Simulation summary

[r²SCAN] AlAs (F-43m), in tension along [210], other stresses relaxed: true axial stress σt under 30% tensile strain = 16.9 GPa
[r²SCAN] Ge (Fd3̄m, no. 227), ordered Sn-for-Ge substitution (1 per 16 Ge sites), R3m Ge₁₅Sn cell, zero net charge, [111] tensile loading, transverse and shear stresses relaxed: true axial stress σt under 1% tensile strain = 1.42 GPa, true axial stress σt under 2.5% tensile strain = 3.44 GPa, true axial stress σt under 5% tensile strain = 6.31 GPa, true axial stress σt under 7.5% tensile strain = 8.84 GPa, true axial stress σt under 10% tensile strain = 10.9 GPa, true axial stress σt under 12.5% tensile strain = 12.5 GPa
[r²SCAN] Al₃Sc (Pm3̄m, no. 221), ordered fcc (L1_2), tensile axis ∥ [211], σij = 0 except for the axial component: true axial stress σt under 1% tensile strain = 1.91 GPa, true axial stress σt under 2.5% tensile strain = 4.48 GPa, true axial stress σt under 5% tensile strain = 7.97 GPa, true axial stress σt under 7.5% tensile strain = 10.4 GPa, true axial stress σt under 10% tensile strain = 11.6 GPa, true axial stress σt under 12.5% tensile strain = 12.7 GPa
[PBEsol] Pt2Si (I4/mmm), in tension along [001], other stresses relaxed: true axial stress σt under 15% tensile strain = 20.8 GPa
[RPBE] Mo (Im-3m), ordered alloy with Pd on 1 of 16 Mo sites, neutral Mo15Pd cell of symmetry Pm-3m, in tension along [100], other stresses relaxed: true axial stress σt under 1% tensile strain = 2.85 GPa, true axial stress σt under 2.5% tensile strain = 6.79 GPa, true axial stress σt under 5% tensile strain = 12.4 GPa, true axial stress σt under 7.5% tensile strain = 16.8 GPa, true axial stress σt under 10% tensile strain = 19.5 GPa, true axial stress σt under 11.2% tensile strain = 19.9 GPa
[r²SCAN] CoFe (Pm3̄m, no. 221), tensile axis ∥ [111], all other σij = 0 (remark: past the first instability in PBEsol): true axial stress σt under 20% tensile strain = 30.6 GPa, true axial stress σt under 22.5% tensile strain = 31.2 GPa, true axial stress σt under 25% tensile strain = 31.5 GPa, true axial stress σt under 27.5% tensile strain = 31.7 GPa, true axial stress σt under 30% tensile strain = 31.5 GPa, true axial stress σt under 32.5% tensile strain = 31.2 GPa
[PBEsol] SrF2 (Fm-3m), fluorite-type structure, in tension along [100], other stresses relaxed: true axial stress σt under 15% tensile strain = 14.9 GPa
[r²SCAN] HfC (Fm-3m), in tension along [111], other stresses relaxed (remark: past the first instability in r2SCAN): true axial stress σt under 32.5% tensile strain = 86.8 GPa, true axial stress σt under 35% tensile strain = 87.2 GPa, true axial stress σt under 37.5% tensile strain = 86.8 GPa, true axial stress σt under 40% tensile strain = 85.4 GPa
[PBEsol] Rh (Fm-3m), in tension along [211], other stresses relaxed: true axial stress σt under 1% tensile strain = 4.46 GPa, true axial stress σt under 2.5% tensile strain = 10.5 GPa, true axial stress σt under 5% tensile strain = 18.9 GPa, true axial stress σt under 7.5% tensile strain = 25.2 GPa
[RPBE] MoSi₂ (P6₂22, no. 180), C40 phase, under uniaxial tensile stress along [21̄1̄0] (remark: treated as a metal, though r2SCAN gives it a small gap): true axial stress σt under 15% tensile strain = 27.4 GPa, true axial stress σt under 17.5% tensile strain = 27.8 GPa, true axial stress σt under 20% tensile strain = 27.5 GPa, true axial stress σt under 22.5% tensile strain = 26.3 GPa
[RPBE] KTaO₃ (Pm3̄m, no. 221), cubic perovskite structure, stretched along [110] with the remaining stresses relaxed to zero (remark: past the first instability in r2SCAN): true axial stress σt under 1% tensile strain = 2.64 GPa, true axial stress σt under 2.5% tensile strain = 6.51 GPa, true axial stress σt under 5% tensile strain = 12.7 GPa, true axial stress σt under 7.5% tensile strain = 18.4 GPa, true axial stress σt under 10% tensile strain = 23.8 GPa, true axial stress σt under 12.5% tensile strain = 28.8 GPa
[r²SCAN] Pd₂Si (P6̄2m, no. 189), Fe₂P-type phase, stretched in the [0001] direction under uniaxial stress conditions: true axial stress σt under 1% tensile strain = 0.68 GPa, true axial stress σt under 2.5% tensile strain = 1.86 GPa, true axial stress σt under 5% tensile strain = 3.69 GPa, true axial stress σt under 7.5% tensile strain = 5.76 GPa, true axial stress σt under 10% tensile strain = 8.17 GPa
[RPBE] Ru (Fm3̄m, no. 225), relaxed [111] tensile loading at a fixed hydrostatic pressure of −2 GPa, stress and strain measured from equilibrium at that pressure: true axial stress σt under 1% tensile strain = 5.13 GPa, true axial stress σt under 2.5% tensile strain = 12.3 GPa
[RPBE] NiSi₂ (Fm3̄m, no. 225), fluorite lattice, pulled along [110], free to deform laterally and in shear: true axial stress σt under 1% tensile strain = 1.19 GPa, true axial stress σt under 2.5% tensile strain = 2.91 GPa, true axial stress σt under 5% tensile strain = 5.41 GPa, true axial stress σt under 7.5% tensile strain = 7.94 GPa, true axial stress σt under 10% tensile strain = 10.6 GPa, true axial stress σt under 12.5% tensile strain = 13.0 GPa
[PBEsol] TaAl₃ (I4/mmm, no. 139), D0₂₂-type, tensile strain along [101] with all other stress components relaxed: true axial stress σt under 15% tensile strain = 19.2 GPa, true axial stress σt under 17.5% tensile strain = 18.7 GPa
[RPBE] Co (P6₃/mmc, no. 194), tensile axis ∥ [101̄0], all other σij = 0: true axial stress σt under 1% tensile strain = 2.40 GPa, true axial stress σt under 2.5% tensile strain = 5.79 GPa, true axial stress σt under 5% tensile strain = 11.0 GPa, true axial stress σt under 7.5% tensile strain = 15.3 GPa, true axial stress σt under 10% tensile strain = 18.5 GPa